Calculated properties

Within SevenNet-0 (machine-learned potential), Na3YF6 in Fm-3m is found to have a formation enthalpy of -3.11 eV atom⁻¹.